First-principles data

ordered Pt₂Ge₀.₂Si₀.₈ (No. 12), (100) face, d_slab = 10.2 Å by MS1 => vacuum work function 5.34 eV
Zn₄HgS₃Se₂ (No. 44) by r2SCAN => volume per atom 22.0 Å³ per atom
hexagonal perovskite NiBaO₃, point defect Na_{Ba}, 1/6 substitution by PBEsol => lattice constant a 5.550 angstrom, cell parameter along the c axis 4.783 angstrom, mean distance between the dopant and its 12 nearest neighbours 2.880 angstrom, relative change in volume per atom -1.158 %
B20 NiSi (No. 198) by LDA => D(E) averaged from about 0.4 eV below to about 0.4 eV above EF 0.344 states/eV per atom
NbS2, P substituting for S in a sheet, 1 in 24 by PBEsol => D(E) averaged from about 0.4 eV below to about 0.4 eV above EF 0.495 states/eV per atom
InAlTe3 (P21/c), (001) surface, 11.1 Å film by PBEsol => ionization potential 5.14 eV
Y₅InSe₄ (yttrium indium selenide) (No. 87), point defect Yᵢ⁰, relative to the pure elements, supercell of 30 atoms by r2SCAN-L (remark: doubtful: it includes the strain energy of another functional's geometry) => defect formation energy 4.66 eV
1T-TiS₂ (No. 164), point defect Sn_{Ti}, 1/9 substitution by r2SCAN+D3(BJ) => energy of substitution 3.69 eV
Sr-Ir-Co-Pt compound Sr₈Ir₄Co₃Pt (No. 160) by r2SCAN => D(E) averaged from about 0.4 eV below to about 0.4 eV above EF 0.649 states/eV per atom, electron spin polarization in an energy window around EF -34.46 %, largest local magnetic moment (spin contribution) 1.540 μ_B
TiMn₂Sb (titanium manganese antimonide) (No. 225), (110) face, d_slab = 6.4 Å by r2SCAN (remark: doubtful) => net magnetization 1.43 Bohr magnetons per atom
AgRaSF (No. 129), point defect Hg_{Ag}, 1/8 substitution by r2SCAN => total spin magnetic moment of the cell 1 μ_B, largest local magnetic moment (spin contribution) 0.229 μ_B
AlBAs₂ (No. 115), point defect C_{B}, 1/8 substitution by PBEsol (remark: doubtful) => total spin magnetic moment of the cell 0.109 μ_B, largest local magnetic moment (spin contribution) 0.014 μ_B
RaHfO3 (Pm-3m), K substituting for Ra, 1 in 8 by PBEsol => energy of substitution 3.99 eV
TiMo₂NbSe₈ (titanium molybdenum niobium selenide) (No. 25) by optB86b-vdW => D(E) averaged from about 0.4 eV below to about 0.4 eV above EF 0.607 states/eV per atom
Sc-Zr-Zn compound ScZrZn₂ (No. 225), (110) face, d_slab = 7.0 Å by PBEsol => vacuum work function 4.05 eV
Co3Ag2Cu3 (Cm), neutral Cu vacancy (next to 2 Ag, 6 Co and 4 Cu), 24-atom cell by LDA => D(E) averaged from about 0.4 eV below to about 0.4 eV above EF 1.121 states/eV per atom, electron spin polarization in an energy window around EF -67.00 %, total spin magnetic moment of the cell 14.17 μ_B, largest local magnetic moment (spin contribution) 1.558 μ_B
MoP (P3m1), K substituting for Mo, 1 in 18 by r2SCAN => energy of substitution 5.32 eV
Zn₃Se₂Te (No. 44), point defect As_{Se}, 1/10 substitution by PBEsol => energy of substitution 1.79 eV
Ca2La2Pd2CuAg (Cm) by HSE06 => incompressibility 49 GPa
MgAuBiTe₃ (magnesium gold bismuth telluride) (No. 11), (010) face, d_slab = 8.8 Å by TM (remark: doubtful: it includes the strain energy of another functional's geometry) => γ_surf 0.23 J/m^2
Mg2VI6 (C2/m), sheet, 2 layers by r2SCAN+rVV10 => cleaving energy 0.21 J/m^2
MgScSnN3 (Cc) by DD-RSH-CAM => theoretical largest energy gap near the Fermi level 3.863 eV, theoretical electronic gap between occupied and empty levels 3.863 eV
In₅Ga₂P₇ (indium gallium phosphide) (No. 160), point defect Sn_{Ga} (site 1 of 2), 1/6 substitution by LDA (remark: doubtful) => total spin magnetic moment of the cell 0.370 μ_B, largest local magnetic moment (spin contribution) 0.079 μ_B
Ga3Al2N2P3 (Cm), neutral Ga vacancy (site 1 of 3), 30-atom cell by mTASK => total spin magnetic moment of the cell 1 μ_B, largest local magnetic moment (spin contribution) 0.356 μ_B